Compound  Symmetry  System  Theory  Remark  Result
β-Si3N4(0001) surface terminated with 6.0 NH2 and 6.0 NH per nm²  -  band of the rock of NH2 bonded to Hf (one mode per cell) at the reacting site after the step N-HfCl(NH2)2* + NH3 → N-Hf(NH2)3* + HCl (earlier: HfCl4 binds at N-H and loses Cl as HCl, then NH3 replaces the grafted group's Cl with NH2, releasing HCl (twice)), 1.5 nm² cell  rev-vdW-DF2  such values missed their lab check in r2SCAN+rVV10; the product may have lower forms; less sure, as it couples to atoms that were held  harmonic wavenumber 620 cm-1
Si(100)-(2×1), with one H on each dimer atom  -  band of the antisymmetric Si-O stretch of O bonded to C and Si (mixed with the O-C stretch of CH3 bonded to O; one mode per cell) at the reacting site after the step Si-H* + SiPh(OMe)3 → Si-SiPh(OMe)2* + MeOH, 1.2 nm² cell  rev-vdW-DF2  the product may have lower forms  harmonic wavenumber 777 cm-1
α-cristobalite SiO2(101) with 4.9 single silanols per nm²  -  band of the bend of OH bonded to Si (one mode per cell) at the reacting site before the step Hf-O-H* + SiH(NMe2)3 → Hf-O-SiH(NMe2)2* + HNMe2 (earlier: HfCl4 binds at O-H and loses Cl as HCl, then H2O replaces the grafted group's Cl with OH, releasing HCl (three times)), 1.6 nm² cell  r2SCAN+rVV10  such values missed their lab check in r2SCAN+rVV10  harmonic wavenumber 1087 cm-1; harmonic wavenumber ν̃ of the deuterated analogue (D instead of H) 808 cm-1
bare Ru(0001)  -  band of the up-and-down vibration of H bonded to three Ru (one mode per cell) at the reacting site after the step NMe2* → MeN=CH2* + H* (earlier: NMe2 is adsorbed alone), 1.0 nm² cell  r2SCAN+rVV10  such values missed their lab check in r2SCAN+rVV10; the product may have lower forms  harmonic wavenumber 1201 cm-1
diamond-cubic germanium  -  carbon on a lattice site neighboring bismuth on a lattice site, at the measured lattice, charge 0, C3v symmetry, local vibrational mode: the highest of 2, 2-fold degenerate  r²SCAN  the cell may be too small  harmonic wavenumber 554 cm-1; vibrational wavenumber in the harmonic approximation using a cell with 64 sites and a single k point 530 cm-1; harmonic frequency with ¹³C substituted for ¹²C at the defect C atom 534 cm-1
surface-hydroxylated α-Al2O3(0001) with bridge-bonded OH at an areal density of 15.3 nm⁻²  -  band of the antisymmetric Ru-C stretch of C bonded to O and Ru (mixed with the skeletal bend at C bonded to three C and Ru; the higher in wavenumber of 2 such; one mode per cell) at the reacting site after the step Ru(dmbd)(CO)3 → Ru(dmbd)(CO)2* + CO (dmbd = 2,3-dimethylbutadiene), 1.4 nm² cell  rev-vdW-DF2  such values missed their lab check in r2SCAN+rVV10; the product may have lower forms  harmonic wavenumber 492 cm-1
hydroxylated monoclinic HfO2(001), with 7.6 bridging OH per nm²  -  band of the O-H stretch of weakly hydrogen-bonded OH bonded to two Hf (one mode per cell) at the reacting site before the step O-H* + O-HfCl3* → (O)2HfCl2* + HCl (earlier: HfCl4 binds at O-H and loses Cl as HCl; one surface proton had also moved), 1.1 nm² cell  GGA-PBEsol  such values missed their lab check in r2SCAN+rVV10  harmonic wavenumber 3583 cm-1
InGaZnO4 (amorphous, surface OH: 6.9 nm⁻²)  -  band of the Al-O stretch of O bonded to Al, Ga and In (mixed with the In-O stretch of O bonded to Al, Ga and In; the lower in wavenumber of 2 such; one mode per cell) at the reacting site after the step O-H* + O-AlMe2* → (O)2AlMe* + CH4 (earlier: AlMe3 monomer binds at O-H and loses Me as CH4), 1.2 nm² cell  rev-vdW-DF2  such values missed their lab check in r2SCAN+rVV10; one small patch, and a learned potential made the glass; the product may have lower forms  harmonic wavenumber 553 cm-1
bare Rh(111)  -  band of the in-plane vibration of H bonded to three Rh (the higher in wavenumber of 2 such; one mode per cell) at the reacting site before the step F* + H* → HF (earlier: HF dissociates at a bond to H), 1.0 nm² cell  GGA-PBEsol  such values missed their lab check in r2SCAN+rVV10  harmonic wavenumber 822 cm-1
sphalerite-type cadmium telluride  -  fluorine on the tellurium site, charge -1, C2v symmetry, local vibrational mode: the highest of 2, an asymmetric Cd-F-Cd stretch  PBEsol at r2SCAN's lattice  -  vibrational wavenumber in the harmonic approximation using a cell with 64 sites and a single k point 314 cm-1
beta-gallium oxide  -  silicon on the gallium site neighboring aluminum on the gallium site, charge +1, at a 6-fold site of Ga and a 4-fold site of Ga, Cs symmetry, local vibrational mode: the 2nd highest of 4  RPBE at r2SCAN's lattice  its lab check passed, but had no case like this  harmonic wavenumber 868 cm-1
hexagonal lanthanum oxide  P-3m1, no. 164  lanthanum vacancy defect neighboring nitrogen on the oxygen site, charge +2, at a 4-fold site of O, C1 symmetry, local vibrational mode: the highest of 3, mainly a stretch of O-N  r²SCAN  its lab check passed, but had no case like this  harmonic wavenumber 1347 cm-1; harmonic vibrational frequency with the defect's ¹⁴N replaced by ¹⁵N 1324 cm-1; harmonic frequency ω with an O atom 1.25 Å away from the defect's N labeled as ¹⁸O instead of ¹⁶O 1319 cm-1